Calculated properties

PET-OMat-S (machine-learned potential) predicts that InAlN2 (P-4m2) has an arithmetic mean of the Voigt and Reuss shear moduli of 80.39 GPa, a polycrystalline Young's modulus (Hill) of 205.1 GPa, an elastic tensor component C11 of 285.5 GPa, an elastic tensor component C12 of 50.00 GPa, an elastic tensor component C13 of 121.8 GPa and an elastic tensor component C33 of 212.4 GPa.